First-principles data

adsorbed CH3C(C)N on Al-terminated Al3Ta(110) | rev-vdW-DF2 | net adsorbate charge (Bader partitioning of the electron density) -2.88 e | ΔΦ upon adsorption (1 adsorbate per 1.4 nm²) -0.23 eV | largest harmonic frequency of the adsorbed species 3040 1/cm
rutile tin dioxide (space group P4_2/mnm, No. 136), Al atom occupying a Sn lattice site | DFT-HSE06 | shortest Al–O bond length, q = +2 1.77 Å | off-centre displacement of the Al atom at charge +2 0.37 Å | shortest Al–O bond length, q = +1 1.81 Å | off-centre displacement of the Al atom at charge +1 0.30 Å | shortest Al–O bond length, q = 0 1.86 Å | off-centre displacement of the Al atom at charge 0 0.18 Å
bare TiN(100) surface, reaction [C5H4N]* + Ru(tmm)(CO)3 → [C5H4N]Ru(tmm)(CO)2* + CO (Ru(tmm)(CO)3 = tricarbonyl(trimethylenemethane)ruthenium) at a full inhibitor layer of pyridine (bound by pyridine → C5H4N* + ½ H2; 4.5 per nm²), less one molecule per cell,, lateral cell area 1.78 nm², under 10 Pa of gas | transition-state theory on rev-vdW-DF2//r2SCAN+rVV10 (remark: not checked against measurements; from a constrained structure, not a true saddle; the final products' energy is unknown; with estimated vibrations) | log10 of the site-normalised net rate (s⁻¹) at 150 °C, parallel reactions not considered -55.6 | log10 of the site-normalised net rate (s⁻¹) at 250 °C, parallel reactions not considered -45.4 | log10 of the site-normalised net rate (s⁻¹) at 350 °C, parallel reactions not considered -38.5
amorphous InGaZnO4 (cooled at 270 K/ps), O atom (bonded to 1 In, 1 Ga and 1 Zn; to 2 In and 1 Ga without the defect; 2.46 Å from the defect) at an O vacancy holding one H (charge -1; as H on metal; the missing O was bonded to 2 In, 1 Ga and 1 Zn; nearest metals Ga at 1.8 Å, Zn at 1.9 Å, In at 2.3 Å, In at 3.5 Å and In at 3.6 Å) | LAK on r2SCAN geometries (remark: such values missed their lab check; a learned potential made the glass; metals trap two of the electrons, and in HSE06 such forms are almost never as stable as charge +1; includes a lasting rearrangement of the glass) | ¹⁷O NMR quadrupolar coupling parameter C_Q 3.35 MHz
InGaZnO4 (space group R3m) doped with 1.4×10²¹ cm⁻³ Nb on 11.1% of the Zn sites, ordered uncharged dopants in a crystal with separate gallium and zinc layers, r2SCAN-optimized lattice of the undoped material, spin-orbit effects ignored | DFT-r2SCAN (remark: the same calculation in HSE06 missed its lab check) | calculated ΔE_g (undoped host, same electron density, jellium background) -0.002 eV | absorption-edge blueshift for the pristine host with as many added electrons and a uniform compensating background 1.354 eV | m*_e,opt of the undoped host at matched carrier density with jellium compensation 0.465 m_e | bare free-carrier plasmon energy of the impurity-free host with the same number of added electrons in jellium 2.01 eV
clean ruthenium (0001) surface, reaction Ru(tmm)(CO)3 → C7H5O3Ru* + H* (by C-H scission; Ru(tmm)(CO)3 = tricarbonyl(trimethylenemethane)ruthenium) at a full inhibitor layer of trimethylamine (bound by NMe3 → C3H8N* + ½ H2; 3.2 per nm²), less one molecule per cell,, lateral cell area: 1.57 nm² | r2SCAN+rVV10 (remark: other bonds change too) | net Bader charge of the reacting Ru atom at the TS 0.09 e | net Bader charge of the reacting C atom at the TS -0.39 e | net Bader charge of the reacting H atom at the TS -0.07 e
bare W(110), TaCl5 adsorbed on a full inhibitor layer of butanethiol (bound by BuSH → C4H9* + S* + ½ H2; 2.7 per nm²), less one molecule per cell,, 1.48 nm² cell, gas at 10 Pa | transition-state theory on r2SCAN+rVV10 (remark: not checked against measurements; with estimated vibrations) | log10 of the equilibrium fractional coverage by the intact molecule at 400 °C, ignoring reactions 0.0
the gas-phase dissociative ionization e⁻ + MoH2Cl4 → MoH2Cl3 + Cl⁺ + 2 e⁻ | ωB97M-V//ωB97X-D3(BJ) (remark: not checked against measurements; the neutral has a lower form) | thermochemical threshold at 0 K 14.71 eV
tetragonal dimolybdenum nitride (Mo2N) (space group I4_1/amd, No. 141), vacancy-mediated Ru diffusion, replacing molybdenum, with a molybdenum-site vacancy as its partner | RPBE on r2SCAN geometries (remark: the same calculation in r2SCAN missed its lab check; the host's order may not be its lowest; the perfect host can distort, which makes this less sure; the ideal crystal is unstable in this method; may not be converged with the cell's size; a lower path may be missing) | E_a for diffusion at constant c_v 2.19 eV
gaseous Mn(dmae)2, dmae: 2-dimethylaminoethoxo | ωB97M-V//PBE0-D3(BJ) | energy of the quartet relative to the sextet 59.9 kJ/mol
two-atom system of uncharged P and Ta in free space, lowest-energy electronic solution found, vs. two non-interacting atoms | scalar-relativistic PBE0 (remark: not checked against measurements; lacks spin-orbit coupling, which matters here) | pair interaction energy at an interatomic distance of 0.9 Å 191.5 eV | pair interaction energy at an interatomic distance of 1 Å 120.6 eV | pair interaction energy at an interatomic distance of 1.1 Å 76.11 eV | pair interaction energy at an interatomic distance of 1.2 Å 48.25 eV | pair interaction energy at an interatomic distance of 1.3 Å 30.38 eV | pair interaction energy at an interatomic distance of 1.4 Å 18.71 eV
IrF adsorbate on the Al/Ir-terminated IrAl(110) facet | RPBE//rev-vdW-DF2 (remark: the same calculation in rev-vdW-DF2 missed its lab check) | formation energy (reference species: Ir(s), HF(g), H2(g)) 0.85 eV